Calculated properties

Si/Ti-terminated Ti5Si3(0001) with one outermost Si atom replaced by Pt
functional: r²SCAN+rVV10 on rescaled rev-vdW-DF2 geometries
remark: the same calculation in rev-vdW-DF2 missed its lab check on pure metals; the slab may have a lower magnetic state
substitution energy (Pt taken from solid Pt, Si returned to solid Si): 0.32 eV
segregation energy (from the like site 5.1 Å deep, negative if this site is favored): -0.12 eV

Ge atom occupying an W site in amorphous W36Si14N50, site-averaged
functional: RPBE on r²SCAN geometries
remark: not checked against measurements; a learned potential made the glass; the glass settled further at some sites
substitution energy (against bulk Ge and bulk W): 0.93 eV

Mo in place of one Si atom 4.5 Å below the Mo/Si-terminated tetragonal MoSi2(110) surface
functional: BEEF-vdW on rescaled rev-vdW-DF2 geometries
remark: the same calculation in rev-vdW-DF2 missed its lab check on pure metals
substitution energy (Mo taken from solid Mo, Si returned to solid Si): 3.07 eV

substitutional Sc at the Si site 4.4 Å below the Co/Si-terminated CoSi(100) surface
functional: r²SCAN+rVV10 on rescaled rev-vdW-DF2 geometries
remark: the same calculation in rev-vdW-DF2 missed its lab check on pure metals; the slab may have a lower magnetic state; the clean slab may be magnetic
substitution energy (Sc taken from solid Sc, Si returned to solid Si): 1.10 eV

Ir in place of one Ti atom 1.0 Å below the Si-terminated C49-TiSi2(021) surface, axes a < c < b
functional: r²SCAN+rVV10 on rescaled rev-vdW-DF2 geometries
remark: the same calculation in rev-vdW-DF2 missed its lab check on pure metals; the real surface would probably be partly covered by its own adatoms
substitution energy (Ir taken from solid Ir, Ti returned to solid Ti): 0.46 eV
segregation energy (from the like site 4.5 Å deep, negative if this site is favored): -1.87 eV

substitutional S at the Si site 5.0 Å below the Si/Ti-terminated TiSi(210) surface, setting with a > c > b
functional: rev-vdW-DF2
remark: this method missed its lab check on pure metals
substitution energy (S taken from gaseous H2S minus H2, Si returned to solid Si): -0.03 eV

one Sc dopant at a first-layer Ir lattice site of the Ir(100) slab
functional: BEEF-vdW on rescaled rev-vdW-DF2 geometries
remark: the same calculation in rev-vdW-DF2 missed its lab check on pure metals; the real surface reconstructs, unlike this one
substitution energy (Sc taken from solid Sc, Ir returned to solid Ir): -2.83 eV
segregation energy (from the like site 3.8 Å deep, negative if this site is favored): -0.91 eV

substitutional Ag at the Ru site 4.2 Å below the Al/Ru-terminated RuAl(110) surface
functional: r²SCAN+rVV10 on rescaled rev-vdW-DF2 geometries
remark: the same calculation in rev-vdW-DF2 missed its lab check on pure metals; the slab may have a lower magnetic state
substitution energy (Ag taken from solid Ag, Ru returned to solid Ru): 0.67 eV

Ni-for-Ti substitution at one site 4.2 Å below the TiN(100) surface
functional: BEEF-vdW on rescaled rev-vdW-DF2 geometries
remark: the same calculation in rev-vdW-DF2 missed its lab check on pure metals
substitution energy (Ni taken from ferromagnetic solid Ni, Ti returned to solid Ti): 4.29 eV

substitutional Ni at a site 1.4 Å below the Mo(100) surface
functional: rev-vdW-DF2
remark: this method missed its lab check on pure metals
substitution energy (Ni taken from ferromagnetic solid Ni, Mo returned to solid Mo): 0.51 eV

Mg atom occupying an Ir site in amorphous Ir45Ta55, site-averaged
functional: PBEsol on r²SCAN geometries
remark: not checked against measurements; a learned potential made the glass; only 2 sites gave a value
substitution energy (against bulk Mg and bulk Ir): 1.29 eV

substitutional Sc at a top-layer Al site of the Al-terminated NiAl(100) surface
functional: RPBE on rescaled rev-vdW-DF2 geometries
remark: the same calculation in rev-vdW-DF2 missed its lab check on pure metals; the clean slab may be magnetic
substitution energy (Sc taken from solid Sc, Al returned to solid Al): -0.75 eV

Zn on Zr's site in amorphous ZrB2, mean over sites
functional: PBEsol on r²SCAN geometries
remark: not checked against measurements; a learned potential made the glass
substitution energy (against bulk Zn and bulk Zr): 2.70 eV

Na atom occupying an W site in amorphous Ru46W28N26, site-averaged
functional: RPBE on r²SCAN geometries
remark: not checked against measurements; a learned potential made the glass; only 2 sites gave a value
substitution energy (against bulk Na and bulk W): 1.68 eV

Na on W's site in amorphous W50Si20N30, mean over sites
functional: RPBE on r²SCAN geometries
remark: not checked against measurements; a learned potential made the glass
substitution energy (against bulk Na and bulk W): 1.50 eV

substitutional Sc at the Si site 4.2 Å below the Si-terminated (011) surface of MnP-type RhSi, indexed with b < a < c
functional: rev-vdW-DF2
remark: this method missed its lab check on pure metals
substitution energy (Sc taken from solid Sc, Si returned to solid Si): 0.93 eV